Calculated properties

Q: What does GGA-PBEsol give for the (010) surface of YScO4 (space group Cm) (7.1 Å film)?
A: The E_surf is 1.3 J m⁻².

Q: What does GGA-PBEsol give for the (100) surface of YCuBC (space group P4/nmm) (5.3 Å film)?
A: The E_surf is 2.2 J m⁻².

Q: What does HSE give for the (110) face of tetragonal Zn3FeSc4 (space group P4/mmm, No. 123) (9.1 Å thick film) (remark: doubtful: it includes the strain energy of another functional's geometry)?
A: The E_surf is 1.2 J m⁻².

Task: estimate the r2SCAN+SOC result for the (010) face of orthorhombic Cu2Cs2SSe (space group Amm2, No. 38) (5.4 Å thick film) (remark: doubtful: it includes the strain energy of another functional's geometry).
Answer: E_surf 0.2 J m⁻²

Task: estimate the GGA-PBEsol result for the (11-20) face of rhombohedral Co3RhRu3 (space group R3m, No. 160) (6.5 Å thick film).
Answer: E_surf 2.9 J m⁻²

Q: What does DFT-LDA give for the (100) surface of Mn3Co2 (space group C2/m) (8.2 Å film) (remark: doubtful: it includes the strain energy of another functional's geometry)?
A: The E_surf is 4.5 J m⁻².

Task: estimate the HSE result for the (10-10) face of rhombohedral Pt3Ba (space group R-3m, No. 166) (3.9 Å thick film) (remark: doubtful: it includes the strain energy of another functional's geometry).
Answer: E_surf 1.2 J m⁻²

Q: What does vdW-DF2 give for the (311) face of cuprite (dicopper oxide) (6.4 Å thick film) (remark: doubtful: it includes the strain energy of another functional's geometry)?
A: The E_surf is 0.9 J m⁻².

Q: What does PET-OMat-S (machine-learned potential) give for the (001) face of tetragonal Ni2Pt (space group I4_1/amd, No. 141) (5.5 Å thick film)?
A: The E_surf is 2.0 J m⁻².

Q: What does r²SCAN give for the (101) face of tetragonal Ta2Ge (space group I4/mcm, No. 140) (6.0 Å thick film)?
A: The E_surf is 2.3 J m⁻².

Task: estimate the r²SCAN result for the (110) face of half-Heusler PdZrGe (space group F-43m, No. 216) (8.6 Å thick film) (remark: doubtful).
Answer: E_surf 2.0 J m⁻²

Q: What does MACE-MPA-0 (machine-learned potential) give for the (110) surface of Ag7Cu3 (space group P4/mmm) (6.0 Å film)?
A: The E_surf is 0.9 J m⁻².

Q: What does HSE give for the (110) surface of ScPdIn2 (space group C2/m) (11.2 Å film) (remark: doubtful: it includes the strain energy of another functional's geometry)?
A: The E_surf is 1.1 J m⁻².

Q: What does r²SCAN give for the (010) face of orthorhombic Sn4RhLa2 (space group Amm2, No. 38) (9.2 Å thick film)?
A: The E_surf is 1.0 J m⁻².

Task: estimate the r2SCAN+D3(BJ)-ATM result for the (101) face of tetragonal Sn4In2PdSr2 (space group I4/mmm, No. 139) (5.7 Å thick film).
Answer: E_surf 0.6 J m⁻²

Q: What does GGA-PBEsol give for the (11-20) face of rhombohedral CrFrSe2 (space group R-3m, No. 166) (3.9 Å thick film)?
A: The E_surf is 0.2 J m⁻².